Relaxed structures from a DFT study of the reaction Te (adatom) + As (top layer) → Te (top layer) + As (adatom) (incorporation of an adatom) on clean Si(001)-2×1, with its top layer of As

They can include metastable forms and reference structures, such as a clean host or a free molecule. Learned potentials proposed many of the starting structures, and made any amorphous part.

A slab (As16H32Si96Te), relaxed in r2SCAN+rVV10 with the first 64 atoms held:
145
Lattice="15.3748 0 0 0 15.3748 0 0 0 22.5" pbc="T T F"
H 1.922 0.789 6
H 5.766 0.789 6
H 9.609 0.789 6
H 13.453 0.789 6
H 1.922 3.055 6
H 5.766 3.055 6
H 9.609 3.055 6
H 13.453 3.055 6
H 1.922 4.633 6
H 5.766 4.633 6
H 9.609 4.633 6
H 13.453 4.633 6
H 1.922 6.899 6
H 5.766 6.899 6
H 9.609 6.899 6
H 13.453 6.899 6
H 1.922 8.476 6
H 5.766 8.476 6
H 9.609 8.476 6
H 13.453 8.476 6
H 1.922 10.742 6
H 5.766 10.742 6
H 9.609 10.742 6
H 13.453 10.742 6
H 1.922 12.32 6
H 5.766 12.32 6
H 9.609 12.32 6
H 13.453 12.32 6
H 1.922 14.586 6
H 5.766 14.586 6
H 9.609 14.586 6
H 13.453 14.586 6
Si 1.922 1.922 6.968
Si 5.766 1.922 6.968
Si 9.609 1.922 6.968
Si 13.453 1.922 6.968
Si 1.922 5.766 6.968
Si 5.766 5.766 6.968
Si 9.609 5.766 6.968
Si 13.453 5.766 6.968
Si 1.922 9.609 6.968
Si 5.766 9.609 6.968
Si 9.609 9.609 6.968
Si 13.453 9.609 6.968
Si 1.922 13.453 6.968
Si 5.766 13.453 6.968
Si 9.609 13.453 6.968
Si 13.453 13.453 6.968
Si 0 1.922 8.327
Si 3.844 1.922 8.327
Si 7.687 1.922 8.327
Si 11.531 1.922 8.327
Si 0 5.766 8.327
Si 3.844 5.766 8.327
Si 7.687 5.766 8.327
Si 11.531 5.766 8.327
Si 0 9.609 8.327
Si 3.844 9.609 8.327
Si 7.687 9.609 8.327
Si 11.531 9.609 8.327
Si 0 13.453 8.327
Si 3.844 13.453 8.327
Si 7.687 13.453 8.327
Si 11.531 13.453 8.327
Si 3.877 0.002 9.68
Si 7.654 0.002 9.68
Si 11.574 0 9.685
Si 15.331 0 9.685
Si 3.886 3.844 9.684
Si 7.645 3.844 9.685
Si 11.574 3.844 9.684
Si 15.331 3.844 9.685
Si 3.877 7.686 9.68
Si 7.654 7.686 9.68
Si 11.574 7.688 9.685
Si 15.331 7.688 9.685
Si 3.883 11.531 9.682
Si 7.648 11.531 9.682
Si 11.574 11.531 9.687
Si 15.33 11.531 9.687
Si 1.922 3.844 10.936
Si 9.609 3.844 10.936
Si 1.916 7.695 10.944
Si 9.614 7.695 10.944
Si 1.92 11.531 10.94
Si 9.609 11.531 10.94
Si 1.917 15.368 10.944
Si 9.614 15.367 10.945
Si 5.766 0.016 11.123
Si 5.766 7.671 11.123
Si 5.765 11.531 11.139
Si 5.765 3.844 11.151
Si 13.452 3.844 11.153
Si 13.453 7.69 11.152
Si 13.453 11.531 11.16
Si 13.454 15.372 11.152
Si 1.921 1.92 12.233
Si 9.611 1.92 12.233
Si 1.921 5.767 12.233
Si 9.611 5.767 12.233
Si 1.911 9.618 12.25
Si 9.62 9.618 12.25
Si 1.911 13.444 12.249
Si 9.62 13.443 12.25
Si 5.767 9.584 12.521
Si 5.767 13.478 12.521
Si 5.766 1.921 12.563
Si 13.453 1.92 12.568
Si 5.766 5.766 12.564
Si 13.453 5.767 12.568
Si 13.453 9.606 12.575
Si 13.453 13.456 12.575
Si 0.17 1.919 13.748
Si 3.675 1.921 13.746
Si 7.856 1.922 13.746
Si 11.361 1.917 13.749
Si 0.17 5.769 13.748
Si 3.675 5.766 13.746
Si 7.856 5.765 13.746
Si 11.362 5.77 13.749
Si 3.708 9.559 13.714
Si 7.825 9.561 13.716
Si 3.708 13.503 13.714
Si 7.825 13.501 13.716
Si 0.161 9.633 13.778
Si 11.372 9.633 13.777
Si 0.16 13.429 13.778
Si 11.372 13.428 13.778
As 3.384 11.531 15.068
As 8.148 11.531 15.076
As 3.206 0.001 15.18
As 8.323 0.001 15.181
As 0.646 3.844 15.172
As 3.201 3.844 15.173
As 8.331 3.843 15.173
As 10.886 3.844 15.174
As 0.648 7.69 15.179
As 3.207 7.686 15.18
As 8.322 7.686 15.182
As 10.881 7.69 15.177
As 0.583 11.531 15.223
As 10.95 11.53 15.223
As 0.648 15.373 15.179
As 10.881 15.371 15.178
Te 5.76 11.532 16.36

A slab (As16H32Si96Te), relaxed in r2SCAN+rVV10 with the first 64 atoms held:
145
Lattice="15.3748 0 0 0 15.3748 0 0 0 22.5" pbc="T T F"
H 1.922 0.789 6
H 5.766 0.789 6
H 9.609 0.789 6
H 13.453 0.789 6
H 1.922 3.055 6
H 5.766 3.055 6
H 9.609 3.055 6
H 13.453 3.055 6
H 1.922 4.633 6
H 5.766 4.633 6
H 9.609 4.633 6
H 13.453 4.633 6
H 1.922 6.899 6
H 5.766 6.899 6
H 9.609 6.899 6
H 13.453 6.899 6
H 1.922 8.476 6
H 5.766 8.476 6
H 9.609 8.476 6
H 13.453 8.476 6
H 1.922 10.742 6
H 5.766 10.742 6
H 9.609 10.742 6
H 13.453 10.742 6
H 1.922 12.32 6
H 5.766 12.32 6
H 9.609 12.32 6
H 13.453 12.32 6
H 1.922 14.586 6
H 5.766 14.586 6
H 9.609 14.586 6
H 13.453 14.586 6
Si 1.922 1.922 6.968
Si 5.766 1.922 6.968
Si 9.609 1.922 6.968
Si 13.453 1.922 6.968
Si 1.922 5.766 6.968
Si 5.766 5.766 6.968
Si 9.609 5.766 6.968
Si 13.453 5.766 6.968
Si 1.922 9.609 6.968
Si 5.766 9.609 6.968
Si 9.609 9.609 6.968
Si 13.453 9.609 6.968
Si 1.922 13.453 6.968
Si 5.766 13.453 6.968
Si 9.609 13.453 6.968
Si 13.453 13.453 6.968
Si 0 1.922 8.327
Si 3.844 1.922 8.327
Si 7.687 1.922 8.327
Si 11.531 1.922 8.327
Si 0 5.766 8.327
Si 3.844 5.766 8.327
Si 7.687 5.766 8.327
Si 11.531 5.766 8.327
Si 0 9.609 8.327
Si 3.844 9.609 8.327
Si 7.687 9.609 8.327
Si 11.531 9.609 8.327
Si 0 13.453 8.327
Si 3.844 13.453 8.327
Si 7.687 13.453 8.327
Si 11.531 13.453 8.327
Si 3.887 0 9.685
Si 7.644 0 9.685
Si 11.574 0 9.685
Si 15.332 0 9.685
Si 3.887 3.844 9.685
Si 7.644 3.844 9.686
Si 11.565 3.842 9.68
Si 15.341 3.842 9.68
Si 3.888 7.687 9.687
Si 7.643 7.687 9.687
Si 11.571 7.687 9.682
Si 15.335 7.687 9.682
Si 3.887 11.531 9.685
Si 7.645 11.531 9.685
Si 11.565 11.533 9.68
Si 15.341 11.533 9.68
Si 1.922 0 10.935
Si 9.609 0 10.935
Si 1.927 3.85 10.943
Si 9.605 3.852 10.945
Si 1.922 7.687 10.939
Si 9.609 7.688 10.939
Si 1.927 11.524 10.943
Si 9.605 11.523 10.945
Si 13.453 3.827 11.124
Si 13.453 7.687 11.14
Si 13.453 11.547 11.124
Si 5.766 0 11.154
Si 13.453 0 11.152
Si 5.765 3.845 11.153
Si 5.765 7.687 11.161
Si 5.766 11.529 11.153
Si 1.923 1.923 12.233
Si 9.608 1.923 12.233
Si 1.933 5.774 12.248
Si 1.933 9.6 12.248
Si 1.923 13.451 12.232
Si 9.608 13.451 12.233
Si 9.599 5.775 12.251
Si 9.599 9.6 12.25
Si 13.452 5.74 12.522
Si 13.452 9.635 12.522
Si 5.766 1.924 12.57
Si 13.452 1.923 12.565
Si 5.765 5.762 12.576
Si 5.766 9.613 12.576
Si 5.766 13.451 12.57
Si 13.453 13.452 12.565
Si 0.169 1.921 13.745
Si 3.673 1.925 13.748
Si 7.858 1.926 13.749
Si 11.361 1.922 13.746
Si 0.138 5.715 13.713
Si 11.394 5.717 13.717
Si 0.137 9.66 13.713
Si 11.394 9.658 13.717
Si 3.673 13.449 13.748
Si 7.858 13.449 13.749
Si 0.169 13.453 13.745
Si 11.362 13.453 13.746
Si 3.682 5.788 13.777
Si 7.848 5.79 13.778
Si 3.682 9.586 13.778
Si 7.847 9.585 13.778
As 0.463 7.687 15.067
As 11.075 7.687 15.076
As 0.642 0 15.173
As 3.199 0 15.173
As 8.332 0 15.174
As 10.889 0 15.174
As 0.635 3.842 15.181
As 3.195 3.845 15.178
As 8.335 3.846 15.179
As 10.896 3.842 15.182
As 3.258 7.687 15.222
As 8.267 7.688 15.222
As 0.635 11.532 15.181
As 3.195 11.529 15.179
As 8.335 11.529 15.178
As 10.896 11.533 15.182
Te 13.462 7.687 16.362

A slab (As16H32Si96Te), relaxed in r2SCAN+rVV10 with the first 64 atoms held:
145
Lattice="15.3748 0 0 0 15.3748 0 0 0 22.5" pbc="T T F"
H 1.922 0.789 6
H 5.766 0.789 6
H 9.609 0.789 6
H 13.453 0.789 6
H 1.922 3.055 6
H 5.766 3.055 6
H 9.609 3.055 6
H 13.453 3.055 6
H 1.922 4.633 6
H 5.766 4.633 6
H 9.609 4.633 6
H 13.453 4.633 6
H 1.922 6.899 6
H 5.766 6.899 6
H 9.609 6.899 6
H 13.453 6.899 6
H 1.922 8.476 6
H 5.766 8.476 6
H 9.609 8.476 6
H 13.453 8.476 6
H 1.922 10.742 6
H 5.766 10.742 6
H 9.609 10.742 6
H 13.453 10.742 6
H 1.922 12.32 6
H 5.766 12.32 6
H 9.609 12.32 6
H 13.453 12.32 6
H 1.922 14.586 6
H 5.766 14.586 6
H 9.609 14.586 6
H 13.453 14.586 6
Si 1.922 1.922 6.968
Si 5.766 1.922 6.968
Si 9.609 1.922 6.968
Si 13.453 1.922 6.968
Si 1.922 5.766 6.968
Si 5.766 5.766 6.968
Si 9.609 5.766 6.968
Si 13.453 5.766 6.968
Si 1.922 9.609 6.968
Si 5.766 9.609 6.968
Si 9.609 9.609 6.968
Si 13.453 9.609 6.968
Si 1.922 13.453 6.968
Si 5.766 13.453 6.968
Si 9.609 13.453 6.968
Si 13.453 13.453 6.968
Si 0 1.922 8.327
Si 3.844 1.922 8.327
Si 7.687 1.922 8.327
Si 11.531 1.922 8.327
Si 0 5.766 8.327
Si 3.844 5.766 8.327
Si 7.687 5.766 8.327
Si 11.531 5.766 8.327
Si 0 9.609 8.327
Si 3.844 9.609 8.327
Si 7.687 9.609 8.327
Si 11.531 9.609 8.327
Si 0 13.453 8.327
Si 3.844 13.453 8.327
Si 7.687 13.453 8.327
Si 11.531 13.453 8.327
Si 3.886 0 9.684
Si 7.644 0 9.684
Si 11.575 0 9.685
Si 15.332 0 9.685
Si 3.877 3.842 9.68
Si 7.653 3.842 9.68
Si 11.575 3.844 9.685
Si 15.332 3.844 9.686
Si 3.883 7.687 9.682
Si 7.647 7.687 9.682
Si 11.575 7.687 9.687
Si 15.331 7.687 9.687
Si 3.877 11.533 9.68
Si 7.653 11.533 9.68
Si 11.575 11.531 9.685
Si 15.332 11.531 9.686
Si 1.922 0 10.936
Si 9.609 0 10.935
Si 9.614 3.849 10.942
Si 1.917 3.851 10.944
Si 1.921 7.688 10.939
Si 9.609 7.687 10.938
Si 1.917 11.524 10.944
Si 9.614 11.525 10.942
Si 5.765 3.827 11.124
Si 5.765 7.687 11.14
Si 5.765 11.547 11.124
Si 5.766 0 11.152
Si 13.453 0 11.154
Si 13.452 3.846 11.154
Si 13.453 7.687 11.161
Si 13.453 11.529 11.154
Si 1.921 1.923 12.233
Si 9.61 1.923 12.233
Si 1.913 5.775 12.249
Si 9.62 5.773 12.246
Si 1.912 9.6 12.249
Si 9.62 9.601 12.246
Si 1.921 13.452 12.233
Si 9.61 13.452 12.232
Si 5.764 5.74 12.522
Si 5.763 9.635 12.521
Si 5.765 1.922 12.564
Si 13.454 1.924 12.57
Si 13.453 5.762 12.578
Si 13.453 9.612 12.577
Si 5.765 13.452 12.564
Si 13.454 13.451 12.57
Si 0.172 1.926 13.749
Si 3.675 1.922 13.745
Si 7.856 1.921 13.744
Si 11.36 1.925 13.748
Si 3.707 5.719 13.716
Si 7.824 5.712 13.71
Si 3.707 9.657 13.717
Si 7.824 9.663 13.709
Si 0.172 13.449 13.749
Si 11.36 13.449 13.748
Si 3.675 13.454 13.745
Si 7.856 13.454 13.744
Si 0.163 5.789 13.779
Si 11.368 5.787 13.777
Si 0.163 9.586 13.779
Si 11.368 9.587 13.777
As 3.382 7.688 15.077
As 8.152 7.687 15.055
As 0.646 0 15.174
As 3.203 0 15.174
As 8.328 0 15.173
As 10.885 0 15.173
As 0.65 3.846 15.179
As 3.211 3.842 15.181
As 8.321 3.842 15.181
As 10.882 3.844 15.178
As 0.59 7.688 15.224
As 10.938 7.687 15.224
As 0.65 11.529 15.179
As 3.211 11.533 15.181
As 8.321 11.533 15.181
As 10.882 11.53 15.178
Te 5.786 7.685 16.355

A slab (As16H32Si96Te), relaxed in r2SCAN+rVV10 with the first 64 atoms held:
145
Lattice="15.3748 0 0 0 15.3748 0 0 0 22.5" pbc="T T F"
H 1.922 0.789 6
H 5.766 0.789 6
H 9.609 0.789 6
H 13.453 0.789 6
H 1.922 3.055 6
H 5.766 3.055 6
H 9.609 3.055 6
H 13.453 3.055 6
H 1.922 4.633 6
H 5.766 4.633 6
H 9.609 4.633 6
H 13.453 4.633 6
H 1.922 6.899 6
H 5.766 6.899 6
H 9.609 6.899 6
H 13.453 6.899 6
H 1.922 8.476 6
H 5.766 8.476 6
H 9.609 8.476 6
H 13.453 8.476 6
H 1.922 10.742 6
H 5.766 10.742 6
H 9.609 10.742 6
H 13.453 10.742 6
H 1.922 12.32 6
H 5.766 12.32 6
H 9.609 12.32 6
H 13.453 12.32 6
H 1.922 14.586 6
H 5.766 14.586 6
H 9.609 14.586 6
H 13.453 14.586 6
Si 1.922 1.922 6.968
Si 5.766 1.922 6.968
Si 9.609 1.922 6.968
Si 13.453 1.922 6.968
Si 1.922 5.766 6.968
Si 5.766 5.766 6.968
Si 9.609 5.766 6.968
Si 13.453 5.766 6.968
Si 1.922 9.609 6.968
Si 5.766 9.609 6.968
Si 9.609 9.609 6.968
Si 13.453 9.609 6.968
Si 1.922 13.453 6.968
Si 5.766 13.453 6.968
Si 9.609 13.453 6.968
Si 13.453 13.453 6.968
Si 0 1.922 8.327
Si 3.844 1.922 8.327
Si 7.687 1.922 8.327
Si 11.531 1.922 8.327
Si 0 5.766 8.327
Si 3.844 5.766 8.327
Si 7.687 5.766 8.327
Si 11.531 5.766 8.327
Si 0 9.609 8.327
Si 3.844 9.609 8.327
Si 7.687 9.609 8.327
Si 11.531 9.609 8.327
Si 0 13.453 8.327
Si 3.844 13.453 8.327
Si 7.687 13.453 8.327
Si 11.531 13.453 8.327
Si 3.889 0 9.684
Si 7.646 0 9.686
Si 11.572 0 9.686
Si 15.33 0 9.685
Si 3.879 3.838 9.672
Si 7.659 3.848 9.694
Si 11.559 3.848 9.694
Si 15.339 3.838 9.673
Si 3.885 7.687 9.68
Si 7.646 7.687 9.688
Si 11.573 7.687 9.688
Si 15.333 7.687 9.68
Si 3.88 11.536 9.672
Si 7.659 11.527 9.694
Si 11.559 11.527 9.694
Si 15.339 11.536 9.673
Si 1.922 0 10.931
Si 9.609 0.001 10.942
Si 1.922 3.84 10.93
Si 1.922 7.687 10.931
Si 9.609 7.688 10.949
Si 1.922 11.534 10.93
Si 9.609 3.883 10.989
Si 9.609 11.492 10.99
Si 5.755 3.824 11.123
Si 13.464 3.825 11.123
Si 5.76 7.687 11.145
Si 13.458 7.687 11.146
Si 5.755 11.55 11.123
Si 13.464 11.55 11.123
Si 5.767 0 11.153
Si 13.451 0 11.153
Si 1.922 1.92 12.229
Si 9.609 1.929 12.243
Si 1.921 5.763 12.225
Si 1.922 9.611 12.225
Si 9.61 13.447 12.242
Si 1.923 13.454 12.229
Si 9.609 5.819 12.321
Si 9.61 9.557 12.32
Si 5.737 5.733 12.523
Si 13.48 5.733 12.524
Si 5.738 9.641 12.524
Si 13.481 9.641 12.524
Si 5.765 1.922 12.566
Si 13.453 1.923 12.566
Si 5.766 13.452 12.566
Si 13.453 13.452 12.566
Si 0.17 1.922 13.742
Si 3.673 1.921 13.742
Si 0.171 5.761 13.735
Si 3.672 5.761 13.735
Si 0.171 9.613 13.734
Si 3.673 9.613 13.735
Si 0.171 13.452 13.742
Si 3.674 13.452 13.743
Si 7.854 1.929 13.755
Si 11.364 1.929 13.755
Si 7.771 5.75 13.758
Si 11.447 5.749 13.757
Si 7.772 9.626 13.757
Si 11.447 9.626 13.758
Si 7.855 13.447 13.754
Si 11.364 13.446 13.755
As 0.641 0 15.17
As 3.202 -0.001 15.17
As 8.329 0 15.18
As 10.888 0.001 15.18
As 0.642 3.844 15.167
As 3.203 3.845 15.168
As 8.328 3.853 15.192
As 10.889 3.852 15.192
As 0.635 7.687 15.158
As 3.208 7.687 15.159
As 7.461 7.689 15.175
As 11.757 7.687 15.176
As 0.64 11.53 15.168
As 3.202 11.53 15.168
As 8.329 11.524 15.192
As 10.889 11.523 15.193
Te 9.608 7.685 16.619

A slab (As16H32Si96Te), relaxed in r2SCAN+rVV10 with the first 64 atoms held:
145
Lattice="15.3748 0 0 0 15.3748 0 0 0 22.5" pbc="T T F"
H 1.922 0.789 6
H 5.766 0.789 6
H 9.609 0.789 6
H 13.453 0.789 6
H 1.922 3.055 6
H 5.766 3.055 6
H 9.609 3.055 6
H 13.453 3.055 6
H 1.922 4.633 6
H 5.766 4.633 6
H 9.609 4.633 6
H 13.453 4.633 6
H 1.922 6.899 6
H 5.766 6.899 6
H 9.609 6.899 6
H 13.453 6.899 6
H 1.922 8.476 6
H 5.766 8.476 6
H 9.609 8.476 6
H 13.453 8.476 6
H 1.922 10.742 6
H 5.766 10.742 6
H 9.609 10.742 6
H 13.453 10.742 6
H 1.922 12.32 6
H 5.766 12.32 6
H 9.609 12.32 6
H 13.453 12.32 6
H 1.922 14.586 6
H 5.766 14.586 6
H 9.609 14.586 6
H 13.453 14.586 6
Si 1.922 1.922 6.968
Si 5.766 1.922 6.968
Si 9.609 1.922 6.968
Si 13.453 1.922 6.968
Si 1.922 5.766 6.968
Si 5.766 5.766 6.968
Si 9.609 5.766 6.968
Si 13.453 5.766 6.968
Si 1.922 9.609 6.968
Si 5.766 9.609 6.968
Si 9.609 9.609 6.968
Si 13.453 9.609 6.968
Si 1.922 13.453 6.968
Si 5.766 13.453 6.968
Si 9.609 13.453 6.968
Si 13.453 13.453 6.968
Si 0 1.922 8.327
Si 3.844 1.922 8.327
Si 7.687 1.922 8.327
Si 11.531 1.922 8.327
Si 0 5.766 8.327
Si 3.844 5.766 8.327
Si 7.687 5.766 8.327
Si 11.531 5.766 8.327
Si 0 9.609 8.327
Si 3.844 9.609 8.327
Si 7.687 9.609 8.327
Si 11.531 9.609 8.327
Si 0 13.453 8.327
Si 3.844 13.453 8.327
Si 7.687 13.453 8.327
Si 11.531 13.453 8.327
Si 3.879 0.005 9.674
Si 15.335 0.003 9.677
Si 3.888 3.843 9.682
Si 7.648 3.846 9.688
Si 11.572 3.846 9.687
Si 15.334 3.842 9.681
Si 3.875 7.679 9.669
Si 7.656 7.691 9.692
Si 11.557 7.692 9.697
Si 15.341 7.68 9.668
Si 3.882 11.533 9.678
Si 7.649 11.531 9.689
Si 11.577 11.532 9.688
Si 15.335 11.533 9.679
Si 7.66 15.371 9.695
Si 11.561 15.371 9.695
Si 1.921 -0.001 10.931
Si 1.923 3.84 10.931
Si 9.609 3.857 10.95
Si 1.921 7.685 10.931
Si 1.922 11.533 10.932
Si 9.601 7.736 10.993
Si 9.614 11.546 10.951
Si 9.611 15.339 10.988
Si 5.755 0.014 11.126
Si 13.46 0.004 11.135
Si 13.456 3.833 11.148
Si 5.75 7.661 11.115
Si 13.469 7.668 11.116
Si 5.757 11.542 11.138
Si 13.464 11.537 11.144
Si 5.766 3.839 11.153
Si 1.923 1.919 12.228
Si 9.614 1.922 12.239
Si 1.923 5.762 12.223
Si 1.921 9.608 12.224
Si 1.921 13.454 12.23
Si 9.609 5.79 12.259
Si 9.626 9.673 12.322
Si 9.614 13.415 12.329
Si 13.472 5.759 12.548
Si 5.709 9.573 12.493
Si 13.497 9.578 12.506
Si 5.747 13.486 12.535
Si 13.463 13.473 12.549
Si 5.765 1.919 12.568
Si 13.456 1.915 12.567
Si 5.752 5.762 12.564
Si 0.173 1.917 13.743
Si 3.672 1.917 13.744
Si 0.177 5.763 13.741
Si 3.666 5.763 13.745
Si 11.391 5.758 13.744
Si 0.174 9.61 13.733
Si 3.668 9.61 13.734
Si 11.481 9.668 13.745
Si 7.736 9.808 13.699
Si 0.168 13.452 13.738
Si 3.675 13.454 13.736
Si 7.86 1.906 13.751
Si 11.366 1.906 13.753
Si 7.839 5.708 13.76
Si 11.428 13.437 13.797
Si 7.782 13.485 13.772
As 8.332 0.008 15.197
As 0.643 3.841 15.169
As 3.2 3.84 15.171
As 8.343 3.818 15.19
As 10.902 3.84 15.178
As 0.641 7.689 15.164
As 3.2 7.689 15.165
As 11.11 7.723 15.183
As 0.638 11.529 15.162
As 3.211 11.531 15.162
As 11.625 11.514 15.245
As 7.531 11.598 15.232
As 0.644 15.371 15.17
As 3.201 15.371 15.17
As 10.886 15.372 15.199
Te 8.433 7.874 15.346
As 9.556 11.14 16.483

A slab (As16H32Si96Te), relaxed in r2SCAN+rVV10 with the first 64 atoms held:
145
Lattice="15.3748 0 0 0 15.3748 0 0 0 22.5" pbc="T T F"
H 1.922 0.789 6
H 5.766 0.789 6
H 9.609 0.789 6
H 13.453 0.789 6
H 1.922 3.055 6
H 5.766 3.055 6
H 9.609 3.055 6
H 13.453 3.055 6
H 1.922 4.633 6
H 5.766 4.633 6
H 9.609 4.633 6
H 13.453 4.633 6
H 1.922 6.899 6
H 5.766 6.899 6
H 9.609 6.899 6
H 13.453 6.899 6
H 1.922 8.476 6
H 5.766 8.476 6
H 9.609 8.476 6
H 13.453 8.476 6
H 1.922 10.742 6
H 5.766 10.742 6
H 9.609 10.742 6
H 13.453 10.742 6
H 1.922 12.32 6
H 5.766 12.32 6
H 9.609 12.32 6
H 13.453 12.32 6
H 1.922 14.586 6
H 5.766 14.586 6
H 9.609 14.586 6
H 13.453 14.586 6
Si 1.922 1.922 6.968
Si 5.766 1.922 6.968
Si 9.609 1.922 6.968
Si 13.453 1.922 6.968
Si 1.922 5.766 6.968
Si 5.766 5.766 6.968
Si 9.609 5.766 6.968
Si 13.453 5.766 6.968
Si 1.922 9.609 6.968
Si 5.766 9.609 6.968
Si 9.609 9.609 6.968
Si 13.453 9.609 6.968
Si 1.922 13.453 6.968
Si 5.766 13.453 6.968
Si 9.609 13.453 6.968
Si 13.453 13.453 6.968
Si 0 1.922 8.327
Si 3.844 1.922 8.327
Si 7.687 1.922 8.327
Si 11.531 1.922 8.327
Si 0 5.766 8.327
Si 3.844 5.766 8.327
Si 7.687 5.766 8.327
Si 11.531 5.766 8.327
Si 0 9.609 8.327
Si 3.844 9.609 8.327
Si 7.687 9.609 8.327
Si 11.531 9.609 8.327
Si 0 13.453 8.327
Si 3.844 13.453 8.327
Si 7.687 13.453 8.327
Si 11.531 13.453 8.327
Si 3.88 0 9.686
Si 7.639 0 9.684
Si 11.583 0 9.682
Si 15.338 0 9.686
Si 3.863 3.847 9.691
Si 7.65 3.839 9.674
Si 11.574 3.838 9.672
Si 15.352 3.847 9.692
Si 3.876 7.687 9.692
Si 7.637 7.687 9.68
Si 11.578 7.687 9.684
Si 15.339 7.687 9.69
Si 3.863 11.528 9.691
Si 7.65 11.535 9.674
Si 11.574 11.537 9.672
Si 15.352 11.528 9.692
Si 9.613 0 10.92
Si 9.613 3.839 10.927
Si 9.603 7.687 10.926
Si 9.614 11.536 10.927
Si 1.922 0 10.95
Si 1.92 3.887 10.996
Si 1.92 7.687 10.967
Si 1.921 11.488 10.996
Si 5.77 3.816 11.116
Si 13.447 3.823 11.12
Si 5.769 7.687 11.148
Si 13.451 7.688 11.148
Si 5.77 11.558 11.116
Si 13.447 11.552 11.12
Si 5.759 0 11.152
Si 13.46 0 11.154
Si 1.921 1.931 12.246
Si 9.615 1.917 12.224
Si 9.63 5.768 12.227
Si 9.631 9.607 12.228
Si 1.922 13.444 12.246
Si 9.616 13.458 12.224
Si 1.917 5.813 12.333
Si 1.917 9.561 12.333
Si 5.728 5.723 12.513
Si 13.465 5.728 12.518
Si 13.465 9.647 12.518
Si 5.728 9.652 12.513
Si 5.747 1.92 12.567
Si 13.47 1.922 12.565
Si 5.747 13.455 12.567
Si 13.47 13.453 12.565
Si 7.853 1.894 13.724
Si 11.372 1.914 13.731
Si 7.822 5.605 13.663
Si 11.396 5.738 13.726
Si 11.396 9.636 13.726
Si 7.822 9.771 13.663
Si 7.853 13.481 13.723
Si 11.373 13.461 13.732
Si 0.175 1.944 13.769
Si 3.666 1.943 13.77
Si 0.094 5.784 13.794
Si 3.732 5.783 13.803
Si 0.094 9.591 13.793
Si 3.732 9.591 13.804
Si 0.175 13.432 13.768
Si 3.666 13.43 13.771
As 0.643 0 15.179
As 3.198 0 15.181
As 8.334 0 15.168
As 10.893 0 15.166
As 8.336 3.796 15.169
As 10.898 3.832 15.164
As 0.644 3.868 15.212
As 3.19 3.865 15.216
As 3.93 7.686 15.25
Te 8.297 7.688 15.218
As 11.082 7.687 15.169
As 15.261 7.688 15.237
As 0.642 11.508 15.211
As 3.188 11.509 15.218
As 10.899 11.542 15.165
As 8.337 11.579 15.168
As 1.907 7.689 16.567
